Na2BaMg(PO4)2 (P-3) by r²SCAN → K_0 88 GPa